Simulation summary

r²SCAN-D4/SMD//B3LYP-D4 run on the aqueous cleavage of the Si-Ge bond of SiH(OH)2-GeH3 (a cluster model of SiGe) by NH2O⁻, 3 further explicit waters, etchant at 1 mol/L, associative path (remark: this method missed its lab check) finished: ΔG of the product complex vs. separated reactants (25 °C) = -105.4 kJ/mol
r²SCAN+rVV10 run on (101) face of α-cristobalite (SiO₂) bearing 4.9 single silanols (≡Si–OH) per square nanometre, reaction In-O-H* + SiMe3(NMe2) → In-O-SiMe3* + HNMe2 (next cycle's ligand exchange; following O-H* + InMe3 → O-InMe2* + CH4 and then O-InMe2* + H2O → O-InMe(OH)* + CH4 and then O-InMe(OH)* + H2O → O-In(OH)2* + CH4; the grafted In is bonded to one O and one OH of the surface), cell area 1.63 nm² (remark: the saddle covers only a later part of the step; the starting surface has a lower form) finished: TS bond length of the new H-N bond = 1.03 angstrom, TS bond length of the new Si-O bond = 1.86 angstrom, TS bond length of the new H-O bond = 1.13 angstrom, transition-state O-H bond length, shorter of the two bonds broken = 1.29 angstrom, transition-state O-H bond length, longer of the two bonds broken = 1.87 angstrom, saddle-point distance R(Si···N) of the bond broken in the reaction = 2.00 angstrom
HSE run on hexagonal La₂O₃ (space group #164), complex of a F-for-O substitution and a La monovacancy, charge -3, spin 1/2, on the O site with 4 La at a mean 2.39 Å, about Cs symmetry, nucleus: O with 4 La at 2.33 to 2.43 Å, 2.43 Å from the atom with the most spin, mean of 2 alike finished: ¹⁷O A_iso = -2.19 MHz, A_dip(¹⁷O) (A∥ = A_iso + 2A_dip) = -3.78 MHz, nuclear quadrupole coupling constant of ¹⁷O = 1.00 MHz, η_Q = 0.52, N↑ − N↓ in the atom's Voronoi cell = 0.070 electrons, spin-up minus spin-down p occupation in the atom's PAW sphere = 0.014 electrons
r²SCAN+rVV10 on rescaled rev-vdW-DF2 geometries run on Hf_Co in CoSi₂(110) (Co/Si-terminated, site depth 3.8 Å), hafnium relaxes away from the ideal site (remark: the same calculation in rev-vdW-DF2 missed its lab check on pure metals) finished: substitution energy ΔE_sub (Hf source: solid Hf, Co sink: bulk ferromagnetic Co) = 2.24 eV
r²SCAN run on In-Ga-O in the amorphous phase (In:Ga at. ratio 2:1), O atom (neighbours Ga at 1.87 Å (which has 4 O), Ga at 1.91 Å (4 O), In at 2.33 Å (6 O), In at 2.37 Å (7 O); 3.96 Å from the defect) at an O vacancy (charge 0; the missing O was bonded to 3 In and 1 Ga; nearest metals In at 2.0 Å, In at 2.1 Å, In at 2.1 Å, Ga at 2.3 Å and Ga at 4.0 Å) (remark: not checked against measurements; a learned potential made the glass; it may ionize in a larger cell; with the core hole its sign may differ) finished: initial-state contribution to the O 1s binding energy shift from the average over O atoms in the defect-free film = 0.30 eV, defect-induced initial-state shift in the O 1s binding energy of the same atom = 0.42 eV
LDA on r²SCAN+rVV10 geometries run on wurtzite Al₀.₇₅Y₀.₂₅N(0001) sandwiched between short-circuited B-terminated ZrB₂(0001) electrodes, t = 8 cation layers, ordered zigzag chains of minority cations, ZrB₂ (AlB₂ type) strained to film, monodomain, abrupt interfaces (remark: the same calculation in HSE06 missed its lab check; the electrode is strained by up to 5.6%) finished: Schottky barrier for electrons Φ_Bn (P away from the contact) = 0.79 eV, electron barrier Φ_e at the interface with positive bound polarization charge = 1.73 eV, E_F − E_V at the interface that the polarisation points away from = 1.99 eV, hole SBH at the interface on the head side of the polarization vector = 1.05 eV
harmonic transition-state theory on rev-vdW-DF2 run on the reaction Rh(cod)(Cp)* → Rh(cod)* + (Cp)* on Rh(111) precovered with 7.6 CO per nm², 1.57 nm² cell, cod: 1,5-cyclooctadiene (remark: this method missed its lab check on clean surfaces' barriers; the path may rise further; any barrier to entering the layer is left out; only an estimate, as no saddle converged; may be too fast, as any rise to the separated fragments isn't counted) finished: log10 of the reactive uptake coefficient at 300 °C, excluding site blocking by the layer = 0.0
DFT-LDA run on perovskite BaZrO3 with 1 Mg for Ba in 8 formula units, stress-free, space group Amm2, pseudocubic axes a ≤ b ≤ c, single domain at 0 K and fixed strain (remark: the same calculation in r2SCAN+rVV10 missed its lab check; the cell is polar, so this may be a frozen ferroelectric's response) finished: mean zero-frequency dielectric permittivity ε(0) = 33.6, ε_a(0) = 34.4, b-axis static k value = 33.2, static ε_r along c = 33.2
rev-vdW-DF2 run on reaction Ni(CH2CHCH2)(Cp)* → Ni(cyclo[CCHCHCHCH])(CH2CHCH2)* + H* on Ni-terminated δ-Ni2Si(100) (axes b < a < c) precovered with 3.8 Cl per nm², supercell area of 1.05 nm² (remark: this method missed its lab check on clean surfaces' barriers; the layer rearranges into a higher form than its reference, and a lower one may exist) finished: transition-state energy relative to the adsorbed reactant = 1.30 eV, energy of the activated complex relative to the reactant in the gas phase = -1.03 eV
PBEsol (partly with r²SCAN force constants) + T-matrix and Boltzmann transport run on 3C-SiC, vanadium-for-C substitution, defect charge +1, 2S = 2, off-center V (vacancy-interstitial-like geometry), phonon-carrier scattering not included (remark: the same calculation in r2SCAN missed its lab check on dopants that give free carriers; the defect's scattering is probably a little low; leaves out scattering by the defect's spin or reorientation; may not be converged in the phonon mesh; sensitive to a small gap between the defect's levels) finished: phononic thermal conductivity at 300 K with 1 × 10¹⁷ defects per cubic centimeter = 480 W m⁻¹ K⁻¹, lattice thermal conductivity at 300 K for a defect concentration of 1 × 10¹⁸ cm⁻³ = 459 W m⁻¹ K⁻¹, κ_ph (T = 300 K, n_def = 1 × 10¹⁹ cm⁻³) = 340 W m⁻¹ K⁻¹, lattice thermal conductivity at 300 K for a defect concentration of 1 × 10²⁰ cm⁻³ = 145 W m⁻¹ K⁻¹
rev-vdW-DF2 run on SiH₂Cl₂* → SiH₂Cl* + Cl* on Ni/Si-terminated NiSi(111) with 1.9 Me-amd per nm², 1.54 nm² cell, Me-amd: N,N'-dimethylacetamidinate (remark: this method missed its lab check on clean surfaces' barriers; an adsorbed state may be short-lived; the search may have missed a lower arrangement of the layer; getting through the layer probably has a higher barrier; an earlier saddle may be higher; the top lies below the separated reactants or products) finished: transition-state energy relative to the adsorbed reactant = -0.06 eV
r²SCAN+rVV10 run on α-GeSe, Ba-for-Ge substitution finished: Q_Bader(Ba), q = 0 = 1.37 e
r²SCAN on r²SCAN+rVV10 geometries run on non-crystalline SiCN hydrogenated to 21 at.% H (cell formula Si₄₆N₃₂C₂₆H₂₈), reaction Si-H + HCl → Si-Cl + H2 of one molecule with one Si-H bond, for one representative 1.5 Å bond, attacked Si with Si–H 1.50 Å and Si–C 1.78, 1.82 and 1.97 Å, leaving H bonded to 1 Si (remark: barely checked against measurements; the glass is a bond-switching model; other bonds change too; this glass's gap and easiest reactions may be those of defects; probably about 0.2 eV too low, to judge by coupled cluster on molecules) finished: E(TS) − E(free molecule) − E(empty glass) = 1.21 eV, reaction barrier measured from the molecule's most stable state beside the bond = 1.44 eV
HSE06 + transition-state theory with a kT/h prefactor run on V_O defect in the interface region of a-Hf₀.₅Zr₀.₅O₂ on a-SiO₂, 2.7 Å into the amorphous Hf0.5Zr0.5O2 from interface 1, total charge +1, reaction: H in the O vacancy → the vacancy + H on a nearby anion (remark: one path at one site in one model; not checked against measurements) finished: base-10 logarithm of the zero-point-corrected forward rate in s⁻¹ at 125 °C = -25.9, base-10 logarithm of the zero-point-corrected forward rate in s⁻¹ at 400 °C = -9.8, decadic logarithm of the ZPVE-corrected rate constant of the reverse reaction in s⁻¹ at 125 °C = 10.1, decadic logarithm of the ZPVE-corrected rate constant of the reverse reaction in s⁻¹ at 400 °C = 11.5
r²SCAN-D4/SMD//B3LYP-D4 run on Si–O bond cleavage in the zirconium silicate cluster model SiF₃–OZr(OH)₃ by F⁻ in aqueous solution, 3 additional explicit water molecules, 1 M etchant, associative pathway, not the lowest path found (remark: this method missed its lab check; the metal has fewer neighbors than in many solids, so may react far more easily than its film; the metal may hold too few waters; forms with a further bridge, which can be much lower, were left out) finished: ΔG‡(25 °C, largest rise from reactants or any earlier minimum) = 46.4 kJ/mol
r²SCAN run on cubic GaP, complex of a P monovacancy and H in an interstitial position, defect charge of 0 (remark: the vacancy's electrons may be shared out unevenly) finished: Bader charge of one P atom 3.8 Å from the defect center = -0.80 e, Ga Bader charge (mean of 2 atoms, 4.0 Å from defect centre) = 0.80 e, Bader charge of one P atom 4.3 Å from the defect center = -0.80 e, Ga Bader charge (mean of 2 atoms, 5.2 Å from defect centre) = 0.79 e
rev-vdW-DF2 run on adsorbed C₂H₄ on the silicon-terminated (210) surface of HfSi (indexed with b < c < a) (remark: this method missed its lab check on binding energies) finished: ΔG of adsorption at 200 °C and a pressure of 10 Pa, harmonic adsorbate model = 0.28 eV, ΔG of adsorption at 300 °C and a pressure of 10 Pa, harmonic adsorbate model = 0.50 eV, ΔG of adsorption at 400 °C and a pressure of 10 Pa, harmonic adsorbate model = 0.72 eV
r²SCAN + T-matrix and Boltzmann transport run on alpha-Ga₂O₃, Al in an interstitial position, charge state +3, free-carrier scattering neglected, defect concentration 1 × 10²⁰ cm⁻³ (remark: this method missed its lab check on dopants that give free carriers; the defect's scattering is probably a little low) finished: mean phonon scattering rate at 1.5 THz due solely to defect-induced IFC changes = 9.8 ns⁻¹, mean phonon scattering rate at 2 THz due solely to defect-induced IFC changes = 35 ns⁻¹, mean phonon scattering rate at 3 THz due solely to defect-induced IFC changes = 260 ns⁻¹, mean phonon scattering rate at 4 THz due solely to defect-induced IFC changes = 190 ns⁻¹, mean phonon scattering rate at 6 THz due solely to defect-induced IFC changes = 160 ns⁻¹, mean phonon scattering rate at 8 THz due solely to defect-induced IFC changes = 230 ns⁻¹
r²SCAN-D4/SMD//B3LYP-D4 run on hydrolytic cleavage of the silicon–oxygen bond of the SiO₂ model compound Si(OSiH₃)(OH)₂-OSiH₃ by H₃O⁺ in aqueous acid, 2 additional explicit water molecules, 1 M etchant, associative mechanism (remark: this method missed its lab check; probably too high, as the hydronium must stay beside the bond) finished: ΔG‡(25 °C, largest rise from reactants or any earlier minimum) = 85.3 kJ/mol, lg(k/s⁻¹) per bond from Eyring theory at 25 °C and c(etchant) = 1 mol/L = -2.1
DD-PBE0 on HSE06 geometries run on w-AlN, complex of a Hf-for-Al substitution and a Sc-for-Al substitution, charge 0, spin 1/2, about C1 symmetry, nucleus: Al with 4 N at 1.86 to 1.92 Å, 3.05 Å from the atom with the most spin finished: quadrupole coupling constant C_Q(²⁷Al) = 3.31 MHz, N↑ − N↓ in the atom's Voronoi cell = 0.087 electrons
HSE run on zircon-type ZrSiO₄, Cu-for-Si substitution (remark: this method missed its lab check on levels) finished: photoluminescence linewidth at 300 K for recombination of a conduction-band electron with the defect in charge state -1 = 0.74 eV
r²SCAN on r²SCAN+rVV10 geometries run on Ge(100)-(2×1) with every dimer capped by one OH and one H, the OH groups aligned on one side of the row, surface O atom (bonded to Ge, and to Ta of the adsorbate; level with the adsorbate-free surface's top heavy atom) beside the adsorbed product of the step O-H* + Ta(NMe2)5 → O-Ta(NMe2)4* + HNMe2, adsorbate coverage of 0.78 per nm² (remark: the product may have lower forms) finished: Bader charge on O in the ground state = -1.25 e, net Bader charge of the core-ionized oxygen atom, core-hole charge included = -0.78 e
r²SCAN+rVV10//rev-vdW-DF2 run on reaction NO* → N* + O* on Al/Cu-terminated θ-CuAl2(101) (remark: the same calculation in rev-vdW-DF2 missed its lab check) finished: transition-state energy relative to the adsorbed reactant = 0.10 eV
r²SCAN ΔSCF run on amorphous oxide with a metal composition of In:Ga:Zn = 5:1:6, Zn atom (neighbours O at 1.84, 1.87 and 1.93 Å; nearest metal Zn at 3.01 Å; 2.29 Å from the defect) at an O vacancy (charge +2; the missing O was bonded to 4 Zn; nearest metals Zn at 2.0 Å, Zn at 2.1 Å, Zn at 2.1 Å, Zn at 2.3 Å and Ga at 3.3 Å) (remark: not checked against measurements; a learned potential made the glass; without the cell's charged background, about 0.2 eV higher per unit of positive charge) finished: Zn 2p core-level binding energy shift relative to the Zn average in the defect-free film = 0.96 eV
PBEsol on rescaled r²SCAN geometries run on RuO2 (space group P42/mnm), B trapped at a vacancy of O, B next to 4 O, including the vacancy's formation, B taken from B2H6 with release of H2, removed O referred to the pure element (remark: not checked against measurements; run without spin, though r2SCAN would give the crystal moments) finished: solution energy E_sol excluding zero-point energy = 2.27 eV, solution energy E_sol with r²SCAN ZPE = 1.98 eV
r²SCAN+rVV10 run on 2×1 reconstructed (001) surface of 3C-SiC covered with H, neutral As atom on Si's site, 1.52 nm² supercell (remark: a carrier lies partly on the slab's underside) finished: ⟨d(As–host)⟩ for the bonds of As in the top atomic layer = 2.44 angstrom, mean host–As bond length for substitutional As in the third atomic layer between the dimer rows = 1.93 angstrom, d̄(As–host), third layer, under-row site = 2.44 angstrom, d̄(As–host), ninth layer = 1.92 angstrom, average As–host bond length in the top atomic layer with the site's H removed = 2.17 angstrom
r²SCAN + one-dimensional multiphonon theory with HSE06 coupling run on bixbyite In2O3 (space group Ia-3), N on O's site, net spin 0 μB at charge +5 and 1 μB at charge +4 (remark: it has rearranged away from the named sites; an unsure charge correction; one charge would lose its carrier to a band; the same atoms are lower as another defect; from an extrapolated curve; other routes probably dominate; depends on where the coupling is taken; such values missed their lab check badly, and real capture can be far faster) finished: σ_n(T = 300 K) for direct multiphonon capture of an electron at a defect of charge +5 = 2.4e-17 cm²
B3LYP-D4/C-PCM run on first transition state in the aqueous oxidation of the Si-Si bond of SiF-Si at a corner of a ten-atom cage cut from silicon and capped with H, as on a (111) face (a cluster model of silicon) by H2O2 with F⁻, 3 further explicit waters, etchant at 1 mol/L, its parts already together, multistep oxidation; at this point: Si-O forms and 2 H transfers finished: Si(central)–Si(leaving) bond length = 2.359 angstrom, imaginary frequency magnitude = 586 cm^-1, r(Si–O, forming) = 2.152 angstrom, angle between the incoming and leaving groups at the reaction center = 82 deg
r²SCAN run on Ti₅Si₃ (space group #193), C in an interstitial position, most stable position, C coordination: 6 Ti finished: ħω_min of the three C normal modes (frozen host) = 63 meV, energy quantum of the second-highest of the three localised carbon vibrations with the host held fixed = 65 meV, highest C vibrational frequency ħω in the rigid-lattice approximation = 65 meV
HSE run on O-deficient site (V_O) with added H close to the a-Al₂O₃/a-SiO₂ interface, 5.2 Å from interface 1 on the amorphous Al₂O₃ side (remark: one site in one model; one charge is only metastable; the glass itself may hold the carrier; includes a wider rearrangement of the stack; its depth differs with its charge; this method missed its lab check) finished: thermodynamic charge-state transition energy (+1/0) measured from the valence band top of amorphous Al₂O₃ = 5.58 eV
r²SCAN+rVV10 run on polar Pca2₁ HfO₂ containing La on 6.25% of cation sites together with compensating O-site vacancies on 1.56% of O sites, (001) layer, -3% biaxial strain, one quasi-random Hf₃₀La₂O₆₃ structure, lowest polarization-inversion path found with no constraint on the path, 32 formula units (remark: not checked against measurements; the path passes a structure below both polar states) finished: barrier height for polarization switching = 26.8 meV per formula unit
r²SCAN run on In-Zn-O in the amorphous phase (In:Zn at. ratio 1:2), O atom (bonded to 2 In and 2 Zn; 2.89 Å from the defect) at interstitial H (charge -1; as H on metal; nearest metals Zn at 1.8 Å, In at 2.0 Å, In at 2.1 Å, Zn at 2.9 Å and Zn at 2.9 Å) (remark: not checked against measurements; a learned potential made the glass; usually not the lowest form at this charge; includes a lasting rearrangement of the glass; without the cell's charged background, about 0.2 eV higher per unit of positive charge; with the core hole its sign may differ) finished: initial-state contribution to the O 1s binding energy shift from the average over O atoms in the defect-free film = 0.11 eV, defect-induced initial-state shift in the O 1s binding energy of the same atom = -0.02 eV